DFT results

When R-3 CaPdF<sub>6</sub>(01-12) with a Pnma TiSi(110) overlayer is calculated with r2SCAN+rVV10, the shortest distance across is 1.61 Å and the interface dipole is -2.99 eV.